{"formula": "D022 Al₃Ta", "case": "point defect Ni_{Ta}, 1-in-9 replacement", "xc": "PET-OMat-S (machine-learned potential)", "substitution energy [eV]": 1.00}
{"formula": "Ti2NbMo3N6", "sg": "R3", "case": "As substituting for N (site 1 of 2), 1 in 24", "xc": "r2SCAN meta-GGA", "substitution energy [eV]": 4.55}
{"formula": "Ti2STe3", "sg": "Pm", "case": "Bi substituting for Te (site 2 of 3), 1 in 12", "xc": "r2SCAN+SOC", "remark": "doubtful: it includes the strain energy of another functional's geometry", "substitution energy [eV]": 1.40}
{"formula": "LaIrAl6", "sg": "P4/mmm", "case": "Zn substituting for Al (9-fold site), 1 in 24", "xc": "TM", "remark": "doubtful: it includes the strain energy of another functional's geometry", "substitution energy [eV]": 0.57}
{"formula": "phenacite-type Ge₃N₄", "case": "point defect Ni_{Ge}, 1-in-18 replacement", "xc": "HSE06 hybrid DFT", "remark": "doubtful: it includes the strain energy of another functional's geometry", "substitution energy [eV]": 3.81}
{"formula": "CuFr₂F₆", "sg": "Fm3̄m, #225", "case": "point defect Ag_{Cu}, 1-in-4 replacement", "xc": "DFT (PBEsol)", "substitution energy [eV]": 1.14}
{"formula": "Cr₃Sr₂As₂O₂", "sg": "C2, #5", "case": "point defect Te_{As}, 1-in-8 replacement", "xc": "HSE06 hybrid DFT", "remark": "doubtful: it includes the strain energy of another functional's geometry", "substitution energy [eV]": -0.05}
{"formula": "Ga₅In₃P₂As₆", "sg": "Cm, #8", "case": "point defect Se_{As} (site 2 of 6), 1-in-18 replacement", "xc": "r2SCAN+D3(BJ)-ATM", "remark": "doubtful", "substitution energy [eV]": 0.28}